Simulation summary

At the r²SCAN level, Cu-site Ru in hexagonal Cu3Sn (P63/mmc) (1 of 18 replaced) (remark: doubtful) shows a substitution energy of 0.38 eV.

According to vdW-DF-C09, a (11-20)-oriented surface of rhombohedral Co3Ni (R-3m) (4.9 Å thick) has a net moment of 1.46 μB/atom.

At the SCAN+rVV10 level, a (11-20)-oriented surface of trigonal SrPtWO6 (P312) (7.9 Å thick) (remark: doubtful: it includes the strain energy of another functional's geometry) shows a surface energy of 1.43 J/m2.

At the PBEsol level, a (100)-oriented surface of tetragonal YHfNi (P4/nmm) (13.3 Å thick) shows a surface energy of 1.69 J/m2.

At the BEEF-vdW level, tetragonal Co5MoSi4 (P4/mmm) shows a net moment of 0.25 μB/atom.

According to HSE06, a (001)-oriented surface of orthorhombic Ca2GeS4 (Fddd) (11.3 Å thick) has a surface energy of 0.39 J/m2.

At the PET-OMat-S (machine-learned potential) level, Cl-site Te in trigonal SrH12O6Cl2 (P321) (1 of 4 replaced) shows a substitution energy of 3.46 eV.

According to PBEsol, a neutral Pd-on-Cu antisite (5-fold site) in tetragonal La2PdCu3Ge4 (P-4m2) (30-atom supercell, referenced to the pure elements) has a defect formation energy of -0.79 eV.

At the r²SCAN level, a (110)-oriented surface of Heusler TiPd2Sn (Fm-3m) (4.5 Å thick) shows a work function of 4.25 eV.

According to r²SCAN, monoclinic Cu3Pd5Sn3 (Cm) has an energy of formation of -0.31 eV/atom.

According to OFR2, orthorhombic K2Li2SnTe4 (Fmm2) has a mean electron mass of 0.45 m_e.

At the r2SCAN+rVV10 level, tetragonal Rb2KMnF6 (I4/m) shows a largest spin moment on one atom of 3.427 μB.

At the PBEsol level, monoclinic ordered AlAs0.4Sb0.6 (Cm) shows a theoretical band gap of 0.88 eV.

According to LDA, a (11-20)-oriented surface of hexagonal UCuGe (P-6m2) (10.2 Å thick) has a theoretical band gap of 0.00 eV.

According to PET-OMat-S (machine-learned potential), a (11-20)-oriented surface of hexagonal molybdenum dinitride (P-6m2) (14.4 Å thick) has a surface energy of 2.51 J/m2.

According to HSE12s, the (100) surface of SrNiGa3 (I4mm) (10.7 Å film) (remark: doubtful: it includes the strain energy of another functional's geometry) has a surface energy of 0.96 J/m2.